Formula; Case; Theory; Remark; Vacuum level offset ΔE_vac (positive polar face minus negative polar face) [eV]
free-standing HfO2 slab (parent phase: polar orthorhombic Pca21, orientation: (111), cation layers: 5); polar axis along c, 2 O replaced by NH on each surface per 45 Å² cell; LDA on r2SCAN+rVV10 geometries; "not checked against measurements; sensitive to the arrangement of H"; -1.40